Simulation summary

According to r2SCAN+U, barium cobalt oxide (Ba₂Co₂O₅) (C2/c) has a maximum magnetic moment on an individual atom of 2.63 Bohr magnetons, a magnetic polarization J of 0.00 T and an energetic preference for ferromagnetism over the lowest-lying alternative ordering of -171 meV per magnetic atom.
At the r2SCAN+U level, copper chromium fluoride (CuCrF₆) (P222₁) shows a maximum magnetic moment on an individual atom of 2.24 Bohr magnetons, a magnetic polarization J of 0.00 T and an energetic preference for ferromagnetism over the lowest-lying alternative ordering of -115 meV per magnetic atom.
According to r2SCAN+rVV10, LiCoSeCl (P4/nmm) has a maximum magnetic moment on an individual atom of 1.50 Bohr magnetons, a magnetic polarization J of 0.00 T, an abs(P(EF)) of 0.0 % and an energetic preference for ferromagnetism over the lowest-lying alternative ordering of -26.8 meV per magnetic atom.
According to r2SCAN+U+rVV10, Ag₇Fe₂O₂Cl₉ (Immm) has a maximum magnetic moment on an individual atom of 3.92 Bohr magnetons, a magnetic polarization J of 0.00 T, an abs(P(EF)) of 0.0 % and an energetic preference for ferromagnetism over the lowest-lying alternative ordering of -68 meV per magnetic atom.
At the r2SCAN+U+rVV10 level, Mn(AsF₆)F₂ (Imm2) shows a maximum magnetic moment on an individual atom of 3.13 Bohr magnetons, a magnetic polarization J of 0.00 T and an energetic preference for ferromagnetism over the lowest-lying alternative ordering of -2 meV per magnetic atom.
At the r2SCAN level, intermetallic MgMnCu₄ (F4̄3m) shows a maximum magnetic moment on an individual atom of 4.19 Bohr magnetons, a magnetic polarization J of 0.60 T, an abs(P(EF)) of 27 % and an energetic preference for ferromagnetism over the lowest-lying alternative ordering of 31 meV per magnetic atom.
At the r2SCAN+U level, CrSbO3 (R3m) shows a maximum magnetic moment on an individual atom of 2.38 Bohr magnetons, a magnetic polarization J of 0.00 T and an energetic preference for ferromagnetism over the lowest-lying alternative ordering of -5.5 meV per magnetic atom.
According to r2SCAN+U, calcium vanadium oxide (CaVO₃) (P1̄) has a maximum magnetic moment on an individual atom of 0.75 Bohr magnetons, a magnetic polarization J of 0.00 T and an energetic preference for ferromagnetism over the lowest-lying alternative ordering of -12 meV per magnetic atom.
According to r2SCAN, Gd2MnFeC4 (Amm2) has a maximum magnetic moment on an individual atom of 7.01 Bohr magnetons, a magnetic polarization J of 1.10 T, an abs(P(EF)) of 23 % and an energetic preference for ferromagnetism over the lowest-lying alternative ordering of -31 meV per magnetic atom.
At the r2SCAN level, lithium chromium selenide (LiCrSe₂) (P6₃/mmc) shows a maximum magnetic moment on an individual atom of 2.95 Bohr magnetons, a magnetic polarization J of 0.00 T and an energetic preference for ferromagnetism over the lowest-lying alternative ordering of -1.4 meV per magnetic atom.
At the r2SCAN level, chromium rhenium oxide (CrReO₆) (P1) shows a maximum magnetic moment on an individual atom of 0.67 Bohr magnetons, a magnetic polarization J of 0.00 T and an energetic preference for ferromagnetism over the lowest-lying alternative ordering of -46 meV per magnetic atom.
At the r2SCAN+rVV10 level, lithium cobalt nitride (LiCoN) (P2₁/c) shows a maximum magnetic moment on an individual atom of 1.31 Bohr magnetons, a magnetic polarization J of 0.00 T and an energetic preference for ferromagnetism over the lowest-lying alternative ordering of -81 meV per magnetic atom.
At the r2SCAN+U level, Mn7O8 (I4/mmm) shows a maximum magnetic moment on an individual atom of 4.12 Bohr magnetons, a magnetic polarization J of 0.00 T and an abs(P(EF)) of 0.0 %.
According to r2SCAN+U, SrLaNiRuO₄ (I4̄m2) has a maximum magnetic moment on an individual atom of 1.13 Bohr magnetons, a magnetic polarization J of 0.32 T, an abs(P(EF)) of 90 % and an energetic preference for ferromagnetism over the lowest-lying alternative ordering of 8 meV per magnetic atom.
According to r2SCAN, Ba6NiCd2 (I4/m) has a maximum magnetic moment on an individual atom of 0.18 Bohr magnetons, a magnetic polarization J of 0.02 T, an abs(P(EF)) of 6 % and an energetic preference for ferromagnetism over the lowest-lying alternative ordering of 5.7 meV per magnetic atom.
At the r2SCAN+U level, lutetium iron hafnium oxide (LuFe₄Hf₃O₁₂) (P1) shows a maximum magnetic moment on an individual atom of 3.94 Bohr magnetons, a magnetic polarization J of 0.00 T and an energetic preference for ferromagnetism over the lowest-lying alternative ordering of -31 meV per magnetic atom.
At the r2SCAN+U level, iron aluminum iridium oxide (FeAlIrO₆) (P312) shows a maximum magnetic moment on an individual atom of 3.99 Bohr magnetons, a magnetic polarization J of 0.26 T, an abs(P(EF)) of 9 % and an energetic preference for ferromagnetism over the lowest-lying alternative ordering of 16 meV per magnetic atom.
According to r2SCAN+U, Ba2CrO4 (Cmce) has a maximum magnetic moment on an individual atom of 1.70 Bohr magnetons, a magnetic polarization J of 0.00 T and an energetic preference for ferromagnetism over the lowest-lying alternative ordering of -26 meV per magnetic atom.
According to r2SCAN, intermetallic Mn₂Ir₂Al (R3̄m) has a maximum magnetic moment on an individual atom of 3.73 Bohr magnetons, a magnetic polarization J of 0.02 T, an abs(P(EF)) of 1 % and an energetic preference for ferromagnetism over the lowest-lying alternative ordering of -86 meV per magnetic atom.
At the r2SCAN+U level, nickel manganese fluoride (NiMn₂F₆) (P1̄) shows a maximum magnetic moment on an individual atom of 4.24 Bohr magnetons, a magnetic polarization J of 0.84 T and an energetic preference for ferromagnetism over the lowest-lying alternative ordering of -22.9 meV per magnetic atom.
According to r2SCAN+rVV10, intermetallic Mn₆PtSn₆ (Amm2) has a maximum magnetic moment on an individual atom of 3.86 Bohr magnetons, a magnetic polarization J of 0.34 T, an abs(P(EF)) of 12 % and an energetic preference for ferromagnetism over the lowest-lying alternative ordering of -15 meV per magnetic atom.
At the r2SCAN level, EuGaBS₄ (P2) shows a maximum magnetic moment on an individual atom of 6.86 Bohr magnetons, a magnetic polarization J of 0.56 T and an energetic preference for ferromagnetism over the lowest-lying alternative ordering of 2 meV per magnetic atom.
According to r2SCAN, lanthanum vanadium oxide (La₂V₃O₉) (P4/mmm) has a maximum magnetic moment on an individual atom of 0.87 Bohr magnetons, a magnetic polarization J of 0.05 T, an abs(P(EF)) of 20 % and an energetic preference for ferromagnetism over the lowest-lying alternative ordering of -5 meV per magnetic atom.
According to PBE, TaMnPt2Sn2 (I-42d) has a maximum magnetic moment on an individual atom of 3.98 Bohr magnetons, a magnetic polarization J of 0.38 T, an abs(P(EF)) of 100 % and an energetic preference for ferromagnetism over the lowest-lying alternative ordering of 71 meV per magnetic atom.
According to r2SCAN, intermetallic Y₂Mo₂Co₁₅ (R3̄m) has a maximum magnetic moment on an individual atom of 1.85 Bohr magnetons, a magnetic polarization J of 1.12 T, an abs(P(EF)) of 35 % and an energetic preference for ferromagnetism over the lowest-lying alternative ordering of 109 meV per magnetic atom.
At the r2SCAN level, scandium iron carbide (ScFe₃C₂) (P6/mmm) (remark: the magnetic order is undecided) shows a maximum magnetic moment on an individual atom of 1.02 Bohr magnetons, a magnetic polarization J of 0.51 T, an abs(P(EF)) of 49 % and an energetic preference for ferromagnetism over the lowest-lying alternative ordering of 3 meV per magnetic atom.
According to r2SCAN+rVV10, Cs3CoFeO5 (P3m1) has a maximum magnetic moment on an individual atom of 3.21 Bohr magnetons, a magnetic polarization J of 0.00 T and an energetic preference for ferromagnetism over the lowest-lying alternative ordering of -566.9 meV per magnetic atom.
At the r2SCAN+U level, lutetium vanadium technetium oxide (Lu₄V₃TcO₁₄) (R3̄m) shows a maximum magnetic moment on an individual atom of 1.70 Bohr magnetons, a magnetic polarization J of 0.28 T and an energetic preference for ferromagnetism over the lowest-lying alternative ordering of 12.6 meV per magnetic atom.
In the lab, CrO2 (P42/mnm) shows a saturation magnetisation of 0.647 T (298 K). At the r2SCAN+U level, CrO2 (I4/m) shows a maximum magnetic moment on an individual atom of 1.88 Bohr magnetons, a magnetic polarization J of 0.67 T, an abs(P(EF)) of 100 % and an energetic preference for ferromagnetism over the lowest-lying alternative ordering of 62.4 meV per magnetic atom.
According to r2SCAN+U, iron gallium molybdenum oxide (Fe₄GaMoO₈) (Cm) has a maximum magnetic moment on an individual atom of 3.71 Bohr magnetons, a magnetic polarization J of 0.68 T and an energetic preference for ferromagnetism over the lowest-lying alternative ordering of -98.8 meV per magnetic atom.
At the PBE level, barium chromium chloride (BaCr₂Cl₆) (Cmcm) shows a maximum magnetic moment on an individual atom of 3.45 Bohr magnetons, a magnetic polarization J of 0.40 T, an abs(P(EF)) of 100 % and an energetic preference for ferromagnetism over the lowest-lying alternative ordering of 26 meV per magnetic atom.
At the r2SCAN+U level, KVWCl6 (P3) shows a maximum magnetic moment on an individual atom of 2.44 Bohr magnetons, a magnetic polarization J of 0.00 T and an energetic preference for ferromagnetism over the lowest-lying alternative ordering of -148 meV per magnetic atom.